{"formula": "4H-silicon carbide", "case": "substitutional boron on the carbon site, 4H polytype, charge +1, spin 1, on the quasi-cubic site of C, about Cs symmetry, nucleus: B with 4 Si at 1.93 to 2.01 Å, part of the defect and with the most spin", "xc": "DFT-HSE06", "remark": "the ground state is unsure", "¹¹B nuclear quadrupole coupling eQV_zz/h [MHz]": -1.96, "EFG asymmetry (Vxx − Vyy)/Vzz": 0.10, "Voronoi atomic spin population ρ [electrons]": 0.582, "atomic s spin population ρs (PAW sphere) [electrons]": 0.016, "p-projected spin magnetization within the atom's PAW sphere [electrons]": 0.338}
{"formula": "BN", "sg": "F-43m", "case": "vacancy of N, charge 0, spin 1/2, about D2d symmetry, nucleus: B with 4 N at 1.56 Å, 2.48 Å from the atom with the most spin, mean of 4 alike", "xc": "DFT-HSE06", "¹¹B nuclear quadrupole coupling eQV_zz/h [MHz]": 0.01, "Voronoi atomic spin population ρ [electrons]": 0.006, "atomic s spin population ρs (PAW sphere) [electrons]": 0.001, "p-projected spin magnetization within the atom's PAW sphere [electrons]": 0.002}
{"formula": "α-quartz silica", "sg": "#154", "case": "substitutional boron on the silicon site, charge 0, spin 1/2, about C1 symmetry, nucleus: B with 3 O at 1.37 Å, part of the defect, 2.39 Å from the atom with the most spin", "xc": "DFT-HSE06", "¹¹B nuclear quadrupole coupling eQV_zz/h [MHz]": 3.37, "EFG asymmetry (Vxx − Vyy)/Vzz": 0.08, "Voronoi atomic spin population ρ [electrons]": -0.002, "p-projected spin magnetization within the atom's PAW sphere [electrons]": -0.001}